DFT results

CdTe (space group F-43m), pure shear stress on the (001) plane in the [110] direction | r2SCAN meta-GGA | d_min(Cd–Te) at peak stress (neighbor pairs of the unstrained lattice) 2.78 Å | largest separation of initially neighbouring cadmium and tellurium atoms at the highest stress reached 3.09 Å